| compound | symmetry | case | functional | remark | result |
|---|---|---|---|---|---|
| Ba₂BiTaO₆ | No. 6 | neutral native O interstitial, 30-atom supercell, elemental reference states | PBE | - | formation enthalpy -0.93 eV |
| TiSnF₈ | No. 65 | - | PBE+D3(BJ) | doubtful | direction-averaged hole mass mh (harmonic mean) 3.508 mₑ |
| TaW | No. 65 | (100) face, 4.8 Å thick | PBEsol | - | average nearest-neighbour interatomic distance 2.647 angstrom; distance between the top and bottom atomic planes of the slab 2.898 angstrom; shortest interatomic distance 2.624 angstrom |
| Na₂MnZnSb₂ | No. 115 | neutral Na monovacancy, periodic cell with 24 atoms | PBE | - | avg. 1NN radial relaxation around the defect (+ outward, − inward) -0.012 angstrom; displacement d_max of the most displaced host atom 0.089 angstrom |
| TaSiC2 | P63mc | - | rSCAN | - | density of states within about 0.4 eV of the Fermi energy 0.333 states/eV per atom |
| InGaAlN₃ | No. 156 | - | PET-OMat-S (machine-learned potential) | - | min. optical phonon freq. at Γ (imag. as negative) 96.44 1/cm |
| IrPdGe | No. 129 | - | PBEsol | - | density of states within about 0.4 eV of the Fermi energy 0.657 states/eV per atom |
| HfTa₄C₅ (tetratantalum hafnium pentacarbide) | No. 12 | (100) face, 4.6 Å thick | PBEsol | - | vacuum work function 4.52 eV |
| TiTaRu₂ | No. 123 | (110) face, 8.7 Å thick | rVV10 | doubtful: it includes the strain energy of another functional's geometry | surface energy 2.45 J/m² |
| TiAl₃ (titanium trialuminide) | No. 12 | neutral Ti monovacancy, Ti-rich case, periodic cell with 24 atoms | SCAN | doubtful: it includes the strain energy of another functional's geometry | formation enthalpy 2.32 eV |
| hexagonal titanium diboride | - | - | PBE | - | density of states within about 0.4 eV of the Fermi energy 0.130 states/eV per atom |
| HfGeO₄ (hafnium germanate) | No. 15 | neutral Ge-on-Hf antisite, periodic cell with 24 atoms | HSE06@PBE | - | calculated largest spacing between adjacent energy levels near the Fermi level 3.617 eV; calculated energy separation between the highest filled and lowest empty states 3.617 eV |